crystal	method	remark	result
a-As$_{21}$Ge$_{40}$Te$_{39}$	r²SCAN+rVV10	a learned potential made the glass	harmonic heat capacity (100 K) 0.196 J/(g K); harmonic heat capacity (150 K) 0.227 J/(g K); harmonic heat capacity (200 K) 0.242 J/(g K); harmonic heat capacity (250 K) 0.249 J/(g K); harmonic heat capacity (300 K) 0.253 J/(g K); harmonic heat capacity (400 K) 0.258 J/(g K)
a-W$_{0.5}$B$_{0.4}$Si$_{0.1}$	r2SCAN	a learned potential made the glass; not converged	thermopower at 300 K -0.5 μV/K
a-Ta$_{0.79}$La$_{0.14}$Al$_{0.07}$O$_{2.29}$	r²SCAN+rVV10	a learned potential made the glass	density 7.10 g/cm³
a-Ti$_{0.71}$Hf$_{0.15}$Zr$_{0.14}$O$_{2}$	r²SCAN+rVV10	a learned potential made the glass	density 5.038 g/cm³; Young's modulus 138.301 GPa; mean coordination of the cations 5.930; mean bond length 2.007 Å; formation energy -3.418 eV/atom